First-principles data

Within r2SCAN, an Ir dopant on a Co site in L12 Co3Ti (Pm-3m, no. 221) (1 in 24) (remark: doubtful) is found to have a ΔE_sub of -0.91 eV.